Computed values

Calculations on a vacant O site neighboring Sn-site Na (Va_O–Na_Sn) in α-SnO (defect charge of +1) with DFT-r2SCAN (remark: such values missed their lab check, which had only other elements) yield an initial-state ΔE_B(Sn 3d) w.r.t. perfect crystal (avg. of 2 atoms at r = 4.7 Å from defect center, higher-valued of 2 site types at this r) of 0.18 eV, an initial-state Sn 3d core-level shift ΔE_B with respect to the perfect crystal for the atom at 5.4 Å from the defect centre of 0.32 eV and an initial-state Sn 3d core-level shift ΔE_B with respect to the perfect crystal for the atom at 5.5 Å from the defect centre of 0.27 eV.
Calculations on V_Ga near the interface of SiO₂ on polar Al₀.₂₅Ga₀.₇₅N surfaces (3.9 Å into the Al₀.₂₅Ga₀.₇₅N from interface 2 (N-face (0001̄) Al₀.₂₅Ga₀.₇₅N against SiO₂), site bonded to 4 N) with DFT-HSE06 (remark: one site in one model; the defect moves or rebonds away from this site; includes a wider rearrangement of the stack; not converged with the cell's size; this method missed its lab check) yield a U_eff (q = +3) of 1.01 eV.
With HSE06 on r²SCAN geometries, we obtain for an added Rh atom in a-Ge₂As₃Se₅ (charge +3, Fermi level at the gap centre, ⟨lowest-energy site⟩ averaged over the simulation cells) (remark: not checked against measurements; a learned potential made the glass; the guest binds to a flaw of the glass in some cells; the glass settled further in some cells) a solution energy relative to a free Rh atom of -3.37 eV.
Calculations on the reaction Ru(C6H6)(chd)* → Ru(C6H6)* + chd* on Al-terminated RuAl(100) precovered with 14.9 Al per nm² (1.61 nm² cell, chd: 1,3-cyclohexadiene) with rev-vdW-DF2 (remark: this method missed its lab check on clean surfaces' barriers; the barrier may be too high, as the path starts above the reactants' lowest state; the layer is metastable; no saddle, and the path may rise further) yield an E_max(proposed path) − E(adsorbed reactant) of 3.21 eV and a barrier along the proposed path, relative to the gas-phase reactant of 2.39 eV.